Calculated properties

Q: What does DD-PBE0 on HSE06 geometries give for Si on Zr's site next to Y on Zr's site in monoclinic ZrO2 [P21/c] (charge 0, spin 1/2, about C1 symmetry, nucleus: O with 3 Zr at 2.10 to 2.22 Å and 1 O at 2.18 Å, 2.18 Å from the atom with the most spin) (remark: a lower, rearranged state exists)?
A: The isotropic ¹⁷O hyperfine coupling a is -54.6 MHz, the axial ¹⁷O hyperfine coupling b (A∥ = a + 2b) is -57.4 MHz, the quadrupole coupling eQVzz/h of ¹⁷O is -6.27 MHz and the net spin on the atom (in its Voronoi cell) is 0.358 electrons.

Task: estimate the r2SCAN on HSE06 geometries result for carbon substituting for oxygen neighboring carbon substituting for oxygen in α-alumina [R-3c] (charge 0, spin 1, about C1 symmetry, nucleus: O with 4 Al at 1.83 to 2.06 Å, 3.48 Å from the atom with the most spin) (remark: in a test radical the isotropic part was over 25% off the all-electron value).
Answer: isotropic ¹⁷O hyperfine coupling a -10.1 MHz and axial ¹⁷O hyperfine coupling b (A∥ = a + 2b) -1.97 MHz

Q: What does HSE give for Au on Hf's site in HfZrO4 [Pc] (polar orthorhombic phase, Hf and Zr in alternate (001) planes, charge -2, spin 1/2, about C1 symmetry, nucleus: O with 1 Zr at 2.07 Å, 1 Hf at 2.08 Å and 1 Au at 2.09 Å, 2.09 Å from the atom with the most spin)?
A: The isotropic ¹⁷O hyperfine coupling a is -66.0 MHz, the axial ¹⁷O hyperfine coupling b (A∥ = a + 2b) is -17.1 MHz, the quadrupole coupling eQVzz/h of ¹⁷O is -4.43 MHz, the field-gradient asymmetry η is 0.53, the net spin on the atom (in its Voronoi cell) is 0.103 electrons and the net s spin on the atom (in its PAW sphere) is 0.008 electrons.

Q: What does HSE give for N on O's site next to Si on Hf's site in HfSiO4 [I41/amd] (charge 0, spin 1/2, about Cs symmetry, nucleus: O with 2 Si at 1.66 to 1.80 Å and 1 Hf at 2.48 Å, 2.64 Å from the atom with the most spin, mean of 2 alike)?
A: The isotropic ¹⁷O hyperfine coupling a is -7.72 MHz, the axial ¹⁷O hyperfine coupling b (A∥ = a + 2b) is -3.33 MHz, the quadrupole coupling eQVzz/h of ¹⁷O is -5.91 MHz, the field-gradient asymmetry η is 0.63, the net spin on the atom (in its Voronoi cell) is 0.017 electrons and the net s spin on the atom (in its PAW sphere) is 0.001 electrons.

Task: estimate the PBEsol on HSE06 geometries result for fluorine substituting for oxygen neighboring lithium substituting for gallium in β-gallium oxide [C2/m] (charge +1, spin 1, on the Ga site with 4 O at a mean 1.84 Å and the O site with 3 Ga at a mean 1.91 Å, about Cs symmetry, nucleus: O with 2 Ga at 1.89 to 2.01 Å and 1 Li at 1.93 Å, with the most spin, mean of 2 alike).
Answer: isotropic ¹⁷O hyperfine coupling a -16.5 MHz, axial ¹⁷O hyperfine coupling b (A∥ = a + 2b) -47.6 MHz, quadrupole coupling eQVzz/h of ¹⁷O -7.86 MHz and net spin on the atom (in its Voronoi cell) 0.627 electrons

Q: What does PBEsol on HSE06 geometries give for germanium substituting for silicon neighboring a sodium interstitial defect in low quartz (silica) (charge 0, spin 1/2, about C1 symmetry, nucleus: O with 1 Si at 1.60 Å, 1 Ge at 1.84 Å and 1 Na at 2.34 Å, 1.84 Å from the atom with the most spin) (remark: this charge is never the stable one)?
A: The isotropic ¹⁷O hyperfine coupling a is -24.9 MHz, the axial ¹⁷O hyperfine coupling b (A∥ = a + 2b) is -4.65 MHz, the quadrupole coupling eQVzz/h of ¹⁷O is -5.37 MHz and the net spin on the atom (in its Voronoi cell) is 0.030 electrons.

Q: What does PBEsol on HSE06 geometries give for gold substituting for magnesium in rock-salt magnesium oxide (charge 0, spin 1/2, about D4h symmetry, nucleus: O with 5 Mg at 2.04 to 2.15 Å and 1 Au at 2.19 Å, 2.19 Å from the atom with the most spin, mean of 4 alike)?
A: The isotropic ¹⁷O hyperfine coupling a is -50.5 MHz, the axial ¹⁷O hyperfine coupling b (A∥ = a + 2b) is -19.5 MHz, the quadrupole coupling eQVzz/h of ¹⁷O is -3.86 MHz and the net spin on the atom (in its Voronoi cell) is 0.119 electrons.

Task: estimate the DD-PBE0 on HSE06 geometries result for Co on Ti's site in rutile TiO2 [P42/mnm] (charge 0, spin 1/2, about C1 symmetry, nucleus: O with 1 Co at 1.91 Å and 2 Ti at 1.93 to 2.00 Å, 1.91 Å from the atom with the most spin) (remark: a lower, rearranged state exists).
Answer: isotropic ¹⁷O hyperfine coupling a 0.11 MHz, axial ¹⁷O hyperfine coupling b (A∥ = a + 2b) -8.39 MHz, quadrupole coupling eQVzz/h of ¹⁷O -5.05 MHz and net spin on the atom (in its Voronoi cell) 0.026 electrons

Q: What does PBEsol on HSE06 geometries give for Mg on Hf's site next to Si on Hf's site in HfO2 [Pca21] (charge -1, spin 1/2, about C1 symmetry, nucleus: O with 1 Si at 1.75 Å and 1 Hf at 2.44 Å, with the most spin) (remark: this charge is never the stable one; the electron may be partly the host's own)?
A: The isotropic ¹⁷O hyperfine coupling a is -29.4 MHz, the axial ¹⁷O hyperfine coupling b (A∥ = a + 2b) is -94.7 MHz, the quadrupole coupling eQVzz/h of ¹⁷O is -8.53 MHz and the net spin on the atom (in its Voronoi cell) is 0.613 electrons.

Task: estimate the DD-PBE0 on HSE06 geometries result for arsenic substituting for germanium neighboring a vacancy on the germanium sublattice in tetragonal germanium dioxide (charge -2, spin 1/2, about C1 symmetry, nucleus: O with 2 Ge at 1.77 Å, 2.79 Å from the atom with the most spin).
Answer: isotropic ¹⁷O hyperfine coupling a -7.50 MHz, axial ¹⁷O hyperfine coupling b (A∥ = a + 2b) -3.27 MHz and net spin on the atom (in its Voronoi cell) 0.017 electrons

Task: estimate the r2SCAN on HSE06 geometries result for germanium substituting for yttrium neighboring a hydrogen interstitial defect in cubic yttrium oxide (charge -1, spin 1/2, on the Y site with 6 O at a mean 2.28 Å, about C1 symmetry, nucleus: O with 1 Ge at 1.92 Å and 3 Y at 2.23 to 2.39 Å, 1.92 Å from the atom with the most spin) (remark: this charge is never the stable one; in a test radical the isotropic part was over 25% off the all-electron value).
Answer: isotropic ¹⁷O hyperfine coupling a -10.5 MHz and axial ¹⁷O hyperfine coupling b (A∥ = a + 2b) -7.82 MHz

Task: estimate the DD-PBE0 on HSE06 geometries result for hafnium substituting for lanthanum neighboring a vacancy on the oxygen sublattice in A-lanthanum oxide (charge -3, spin 1, on the O site with 4 La at a mean 2.39 Å, about Cs symmetry, nucleus: O with 1 Hf at 2.04 Å and 3 La at 2.43 to 2.61 Å, 2.61 Å from the atom with the most spin) (remark: the ground state is unsure).
Answer: isotropic ¹⁷O hyperfine coupling a -2.82 MHz, axial ¹⁷O hyperfine coupling b (A∥ = a + 2b) -1.98 MHz and net spin on the atom (in its Voronoi cell) 0.095 electrons

Q: What does r2SCAN on HSE06 geometries give for silver substituting for zinc neighboring a vacancy on the oxygen sublattice in wurtzite zinc oxide [P6_3mc] (charge +2, spin 1/2, about Cs symmetry, nucleus: O with 3 Zn at 1.98 to 2.01 Å and 1 Ag at 2.13 Å, 2.13 Å from the atom with the most spin) (remark: in a test radical the isotropic part was over 25% off the all-electron value)?
A: The isotropic ¹⁷O hyperfine coupling a is -62.1 MHz and the axial ¹⁷O hyperfine coupling b (A∥ = a + 2b) is -37.6 MHz.